Simulation summary

At the r²SCAN level, Sc5Cu4Al [P4/mmm] shows a calculated energy gap of 0.00 eV.

According to MACE-MPA-0 (machine-learned potential), Mn8C [Fm-3m] has a mean atomic volume of 10.8 Å3/atom.

At the GGA-PBEsol level, tetragonal calcium orthostannate [I4/mmm] shows a calculated energy gap of 2.90 eV. Experimentally, Ca2SnO4 (Pbam) has a band gap of 5.05 eV.

At the PET-OMat-S (machine-learned potential) level, AgCo8 [I4/mmm] shows a formation energy from the elements of 0.15 eV per atom.